Task: estimate the PBEsol at r2SCAN's lattice result for the S_Si defect in 4H-silicon carbide (4H host, defect with charge 0 and Cs point-group symmetry).
Answer: mean distance from S to 3 C neighbours (for the defect's S) 1.809 Å